Simulation summary

α-cristobalite SiO2(101) with 4.9 single silanols per nm², band of the bend of CH bonded to two C and Ru (mixed with the Si-O stretch of OH bonded to Ru and Si; the 5th highest in wavenumber of 5 such; 7 modes per cell) at the reacting site after the step O-H* + RuCp2 → O-Ru(C5H5)* + CpH, 1.6 nm² cell / r²SCAN+rVV10 (remark: not checked against measurements; the product may have lower forms) / integrated IR absorption intensity per cell, polarised along the surface normal: 96 km/mol
dissociation of BHN(C(CH3)(NCH3))(CH3)* into BN(C(CH3)(NCH3))(CH3)* and H* on Ru(10-15) / optB88-vdW//rev-vdW-DF2 (remark: the same calculation in rev-vdW-DF2 missed its lab check; a bond is so stretched that an adsorbate may be little more than its pieces) / forward barrier Ea,fwd, referenced to the adsorbed reactant: 0.03 eV